Simulation summary

According to hybrid DFT (HSE06), a Ti-for-Hg substitution (Ti$_{Hg}$) in cinnabar-type HgO (1 in 12) (remark: doubtful: it includes the strain energy of another functional's geometry) has an energy of substitution of -6.79 eV.
At the MACE-MPA-0 (machine-learned potential) level, a Cd-for-Sc substitution (Cd$_{Sc}$) in tetragonal Ag1 Sc1 Y2 (P4/mmm) (1 in 8) shows an energy of substitution of -0.74 eV.